orthorhombic Ta₃AlC (Cmcm) was studied in PBEsol, where its formation energy from the elements equals -0.48 eV per atom.
Within PBEsol, tetragonal AgGaTe₂ (I4̄2d) is found to have a formation energy from the elements of -0.24 eV per atom. As measured, AgGaTe2 (I-42d) has a formation enthalpy of -119.6 kJ/mol (298 K, EMF).
Within LDA, monoclinic Sr₄CdPbP₂As₂ (Pm) is found to have a formation energy from the elements of -0.88 eV per atom.
Within HSE06, orthorhombic MgPtPdSn (Pmmm) (remark: doubtful: it includes the strain energy of another functional's geometry) is found to have a formation energy from the elements of -0.79 eV per atom.
gittinsite (CaZrSi₂O₇) was studied in N12 (remark: doubtful: it includes the strain energy of another functional's geometry), where its formation energy from the elements equals -3.13 eV per atom.
Within PBEsol, tetragonal ZnNi₂Ga (P4/mmm) is found to have a formation energy from the elements of -0.36 eV per atom.
Within r2SCAN, Ba2BiSbO5 (P21) is found to have a formation energy from the elements of -2.17 eV per atom.
Within rMS-RPBEl, monoclinic CdAu₂Sn (Pm) (remark: doubtful: it includes the strain energy of another functional's geometry) is found to have a formation energy from the elements of -0.18 eV per atom.
tetragonal YCuIn₅ (P4/mmm) was studied in PBEsol, where its formation energy from the elements equals -0.26 eV per atom.
trigonal Nb₂W₂RuC₅ (P3m1) was studied in PET-OMat-S (machine-learned potential), where its formation energy from the elements equals -0.02 eV per atom.
Within vdW-DF-cx, tetragonal W₂IrPt (P4/mmm) is found to have a formation energy from the elements of -0.25 eV per atom.
monoclinic SnWMoS₆ (Cm) was studied in LDA (remark: doubtful: it includes the strain energy of another functional's geometry), where its formation energy from the elements equals -0.66 eV per atom.
tetragonal CuTl₂PS₂ (I4̄m2) was studied in PET-OMat-S (machine-learned potential), where its formation energy from the elements equals -0.07 eV per atom.
BaIrRhC2 (I-4m2) was studied in PBEsol (remark: doubtful: two programs disagree under PBEsol), where its formation energy from the elements equals 0.09 eV per atom.
monoclinic Ca₆Al₂O (C2/m) was studied in MACE-MPA-0 (machine-learned potential), where its formation energy from the elements equals -0.76 eV per atom.
Within LAK, monoclinic Sr₄Mg₂Sb₃As (Cm) (remark: doubtful: it includes the strain energy of another functional's geometry) is found to have a formation energy from the elements of -1.01 eV per atom.